Computed values

With PBEsol, we obtain for IrNiSn4 (P4/mmm) a lowest zone-centre optic mode frequency (negative when imaginary) of 81.64 1/cm. With LDA, we obtain for Ti4SbN2S (P-6m2) a V/N of 13 A^3/atom. Calculations on Sr2CN2ClBr (Cm) with HSE06 yield a V/N of 22 A^3/atom. With HSE06, we obtain for F4La2Se2Sr (I4/mmm) a calculated band-gap energy of 2.2 eV.